First-principles data

Calculations on Ag solute in cubic WN (Pm3̄m) (rich limits from the elemental reference phases or the onset of spontaneous vacancy formation, neglecting secondary compound phases) with r²SCAN (remark: not checked against measurements) yield an equilibrium activation energy for diffusion by the interstitial mechanism, relative to its most stable site (W-rich limit) of 4.46 eV and an equilibrium activation energy for diffusion by the interstitial mechanism, relative to its most stable site (N-rich limit) of 5.25 eV.